Simulation summary

Task: estimate the HSE06 ΔSCF on r2SCAN geometries result for a Zn atom (with a share of the trapped electrons; neighbours O at 1.95, 2.02 and 2.27 Å; nearest metal In at 2.60 Å; 3.53 Å from the defect) at interstitial H (charge -1; as a hydroxyl; nearest metals Zn at 2.4 Å, Zn at 2.5 Å, Zn at 2.6 Å, Ga at 2.6 Å and Zn at 3.0 Å) in amorphous In-Ga-Zn oxide (In:Ga:Zn = 1:3:6) (remark: not checked against measurements; a learned potential made the glass; metals trap two of the electrons, and in HSE06 such forms are almost never as stable as charge +1; includes a lasting rearrangement of the glass; without the cell's charged background, about 0.2 eV higher per unit of positive charge).
Answer: Zn 2p core-level shift (CLS) from the mean Zn binding energy in the pristine film -0.09 eV

Q: What does r2SCAN ΔSCF give for a Zn atom (with a share of the trapped electrons; neighbours O at 1.95 and 2.27 Å; H at 1.75 Å; nearest metal Ga at 2.32 Å; 1.75 Å from the defect) at an O vacancy holding one H (charge -1; as H on metal; the missing O was bonded to 1 In and 2 Zn; nearest metals Zn at 1.9 Å, In at 2.4 Å, Zn at 2.8 Å, Ga at 3.2 Å and Ga at 3.4 Å) in low-density non-crystalline InGaZnO₄ (mass density 5.24 g/cm³) (remark: not checked against measurements; a learned potential made the glass; metals trap two of the electrons, and in HSE06 such forms are almost never as stable as charge +1; without the cell's charged background, about 0.2 eV higher per unit of positive charge)?
A: The Zn 2p core-level shift (CLS) from the mean Zn binding energy in the pristine film is 0.33 eV.

Q: What does HSE06 ΔSCF on r2SCAN geometries give for the nearest metal to an H on metal at an O vacancy holding one H (charge +1) in amorphous indium zinc oxide with an atomic In:Zn ratio of 1:3 (remark: not checked against measurements; a learned potential made the glass; without the cell's charged background, about 0.2 eV higher per unit of positive charge; some sites aren't minima in HSE06; some sites include a lasting rearrangement of the glass)?
A: The Zn 2p core-level shift (CLS) averaged over 12 Zn sites and referenced to the mean Zn binding energy in the defect-free film is 0.38 eV, the Zn 2p BE shift vs. the defect-free film's Zn mean (lowest of 12 Zn sites) is 0.08 eV and the highest Zn 2p core-level shift among 12 Zn sites, relative to the mean Zn 2p binding energy of the defect-free film is 1.07 eV.

Q: What does HSE06 ΔSCF on r2SCAN geometries give for the complex formed by a Cu substitutional on Zn and interstitial Zn in ZnO (charge +1, atom: Zn with 4 O at 1.90 to 2.24 Å, 1 Cu at 2.27 Å and 2 Zn at 2.65 Å, part of the defect) (remark: such values missed their lab check, which had only other elements)?
A: The EB(Zn 2p) − EB(Zn 2p, perfect crystal) is 1.22 eV.

Q: What does r2SCAN ΔSCF give for a Zn atom (neighbours O at 1.85, 1.87 and 1.91 Å; nearest metal In at 3.01 Å; 2.28 Å from the defect) at an O vacancy (charge +2; the missing O was bonded to 1 In, 1 Ga and 2 Zn; nearest metals Zn at 2.3 Å, Zn at 2.3 Å, Ga at 2.9 Å, Ga at 3.2 Å and In at 3.7 Å) in amorphous In-Ga-Zn oxide (In:Ga:Zn = 4:2:3) (remark: not checked against measurements; a learned potential made the glass; includes a lasting rearrangement of the glass; without the cell's charged background, about 0.2 eV higher per unit of positive charge)?
A: The Zn 2p core-level shift (CLS) from the mean Zn binding energy in the pristine film is 0.68 eV.

Task: estimate the HSE06 ΔSCF on r2SCAN geometries result for a Zn atom (neighbours O at 1.96, 2.02 and 2.15 Å; H at 1.62 Å; nearest metal Zn at 2.81 Å; 1.62 Å from the defect) at interstitial H (charge -1; as H on metal; nearest metals Zn at 1.6 Å, Zn at 1.7 Å, Zn at 2.2 Å, Zn at 2.8 Å and Zn at 3.2 Å) in amorphous gallium zinc oxide with an atomic Ga:Zn ratio of 1:5 (remark: not checked against measurements; a learned potential made the glass; usually not the lowest form at this charge; includes a lasting rearrangement of the glass; without the cell's charged background, about 0.2 eV higher per unit of positive charge).
Answer: Zn 2p core-level shift (CLS) from the mean Zn binding energy in the pristine film 0.45 eV

Task: estimate the HSE06 ΔSCF on r2SCAN geometries result for the complex formed by a substitutional Sb impurity and a substitutional Zn impurity in Si (charge -1, atom: Zn with 3 Si at 2.32 Å and 1 Sb at 2.57 Å, part of the defect) (remark: such values missed their lab check, which had only other elements; one k-point can split like atoms by about 0.3 eV).
Answer: Zn 2p core-level shift with respect to Zn_Si in the -2 charge state 0.57 eV

Q: What does LAK ΔSCF on r2SCAN geometries give for a Zn atom (with a share of the trapped electrons; neighbours O at 1.97, 2.02 and 2.18 Å; nearest metal Zn at 2.45 Å; 1.6 Å from the defect) at an O vacancy holding one H (charge -1; as H on metal; the missing O was bonded to 1 Ga and 3 Zn; nearest metals Zn at 1.5 Å, Zn at 1.6 Å, Zn at 1.8 Å, Zn at 2.0 Å and Zn at 3.3 Å) in amorphous gallium zinc oxide with an atomic Ga:Zn ratio of 1:2 (remark: not checked against measurements; a learned potential made the glass; metals trap two of the electrons, and in HSE06 such forms are almost never as stable as charge +1; without the cell's charged background, about 0.2 eV higher per unit of positive charge)?
A: The Zn 2p core-level shift (CLS) from the mean Zn binding energy in the pristine film is 0.22 eV.

Q: What does HSE06 ΔSCF on r2SCAN geometries give for a Zn atom (neighbours O at 1.91, 1.94 and 2.03 Å; H at 1.64 Å; nearest metal Zn at 2.99 Å; 1.64 Å from the defect) at an O vacancy holding one H (charge -1; as H on metal; the missing O was bonded to 2 Ga and 2 Zn; nearest metals Ga at 1.3 Å, Zn at 1.8 Å, Zn at 2.1 Å, Zn at 3.2 Å and Zn at 3.4 Å) in amorphous Ga-Zn oxide (Ga:Zn = 1:1) (remark: not checked against measurements; a learned potential made the glass; metals trap two of the electrons, and in HSE06 such forms are almost never as stable as charge +1; without the cell's charged background, about 0.2 eV higher per unit of positive charge)?
A: The Zn 2p core-level shift (CLS) from the mean Zn binding energy in the pristine film is -0.49 eV.

Task: estimate the r2SCAN ΔSCF result for a Zn atom (neighbours O at 1.85, 1.89 and 1.92 Å; nearest metal Zn at 2.77 Å; 2.44 Å from the defect) at an O vacancy (charge +2; the missing O was bonded to 1 In and 3 Zn; nearest metals Zn at 2.4 Å, Zn at 2.4 Å, Zn at 2.4 Å, In at 2.6 Å and Zn at 3.1 Å) in amorphous In-Ga-Zn oxide (In:Ga:Zn = 1:1:4) (remark: not checked against measurements; a learned potential made the glass; includes a lasting rearrangement of the glass; without the cell's charged background, about 0.2 eV higher per unit of positive charge).
Answer: Zn 2p core-level shift (CLS) from the mean Zn binding energy in the pristine film 0.66 eV

Task: estimate the r2SCAN ΔSCF result for a Zn atom (neighbours O at 1.96, 2.04, 2.08 and 2.09 Å; H at 1.73 Å; nearest metal Zn at 2.60 Å; 1.73 Å from the defect) at interstitial H (charge -1; as H on metal; nearest metals Zn at 1.7 Å, Zn at 1.7 Å, Zn at 1.8 Å, Zn at 2.8 Å and In at 3.2 Å) in amorphous indium zinc oxide with an atomic In:Zn ratio of 1:2 (remark: not checked against measurements; a learned potential made the glass; it may ionize in a larger cell; usually not the lowest form at this charge; without the cell's charged background, about 0.2 eV higher per unit of positive charge).
Answer: Zn 2p core-level shift (CLS) from the mean Zn binding energy in the pristine film -0.35 eV

Task: estimate the HSE06 ΔSCF on r2SCAN geometries result for a Zn atom (neighbours O at 1.98, 2.01 and 2.02 Å; H at 1.69 Å; nearest metal Zn at 2.79 Å; 1.68 Å from the defect) at an O vacancy holding one H (charge -1; as H on metal; the missing O was bonded to 4 Zn; nearest metals Zn at 1.8 Å, Zn at 1.9 Å, Zn at 2.1 Å, Zn at 2.7 Å and Zn at 3.1 Å) in amorphous indium zinc oxide with an atomic In:Zn ratio of 1:5 (remark: not checked against measurements; a learned potential made the glass; it may ionize in a larger cell; metals trap two of the electrons, and in HSE06 such forms are almost never as stable as charge +1; without the cell's charged background, about 0.2 eV higher per unit of positive charge).
Answer: Zn 2p core-level shift (CLS) from the mean Zn binding energy in the pristine film 0.64 eV